DFT results

compound	case	functional	remark	Hirshfeld magnetic moment of Cs [μB]	total spin magnetic moment [μB]
1T-ZrS2 monolayer, free-standing, with one top-side S point vacancy and one Cs atom	at the saddle point for penetration through the sheet	r²SCAN+rVV10	the spin state depends on the k-mesh	0.00	1